Formula; Symmetry; System; Functional; Remark; Result
BaNbO3(100)/BaMoO3(100) stack; -; -; r2SCAN+rVV10; -; "work of separation 3.20 J m-2; closest atomic contact across the interface 2.07 Å; contact potential across the interface -0.805 eV"
Fm-3m NaF(100) on R-3m NaScO2(10-14); -; -; r2SCAN+rVV10; -; "work of separation 1.19 J m-2; closest atomic contact across the interface 2.27 Å; interfacial dipole energy -1.01 eV"
V3B4(001)/AlN(10-10) interface; -; -; r2SCAN+rVV10 with HSE06 band edges; this method failed a lab check: a barrier's change between two metals on one substrate; "Ec − EF at the interface 2.72 eV; EF − Ev at the interface 2.92 eV"
I4/mcm TiSb2(110) on P63mc AlN(10-10), fit 2; -; -; r2SCAN+rVV10 with HSE06 band edges; this method failed a lab check: a barrier's change between two metals on one substrate; "Ec − EF at the interface 2.59 eV; EF − Ev at the interface 3.06 eV"
ZnSiN2(010)/GeAsSe(001) stack; -; -; r2SCAN+rVV10; -; "work of separation 0.646 J m-2; closest atomic contact across the interface 2.56 Å; interfacial dipole energy 1.01 eV"
orthorhombic ZnMnO2; Pmc2_1; -; HSE06; -; calculated band gap 2.12 eV
double perovskite Sr2InSbO6; -; partner: Ag(001); r2SCAN; -; "W_adh with Ag(001) (DFT, r²SCAN) 0.89 J m-2; ratio of work of adhesion to work of cohesion for the interface with Ag(001) (DFT-r2SCAN) 0.44"
film of Ir(111) on CuAlO2(01−12) (delafossite structure); -; -; r2SCAN+rVV10 with HSE06 band edges; -; Ec − EF at the interface 2.15 eV
SiO2(001) [P4_12_12]/MnS(100) heterointerface; -; -; r2SCAN+rVV10 with HSE06 band edges; -; "valence-band edge of SiO2 above that of MnS -3.40 eV; conduction-band edge of SiO2 above that of MnS 1.34 eV"
Heusler Ni2TaAl; -; -; r2SCAN; -; first-step mass gain due to Al uptake 4.1 %
film of Cr(110) on LaPO4(010) (monazite structure); -; -; r2SCAN+rVV10; this method failed a lab check: a work of adhesion's change between two substrates; "work of separation 0.910 J m-2; Wad (capped at 2γ_metal) 0.911 J m-2; angle of contact 135 °"
Fm-3m LiH(100) on Fd-3m Si(100); -; -; r2SCAN+rVV10; -; "closest atomic contact across the interface 1.53 Å; interfacial dipole energy -1.72 eV"
Pb(110)/NdGa2(10-11) stack; -; -; r2SCAN+rVV10; -; "work of separation 1.34 J m-2; closest atomic contact across the interface 2.88 Å; contact potential across the interface -0.0965 eV"
LuRh2(111)/TiAl(001) stack; -; -; r2SCAN+rVV10; -; "work of separation 5.17 J m-2; closest atomic contact across the interface 2.29 Å; contact potential across the interface 0.531 eV"
ZnIn2SnO6; Ibca; -; an estimate of the branch point (r2SCAN); -; charge neutrality level (CNL) measured from the top of the valence band 2.50 eV
2D heterostructure CdI2/BiOI; -; -; r2SCAN+rVV10 with HSE06 band edges; -; conduction-band edge of CdI2 above that of BiOI 1.21 eV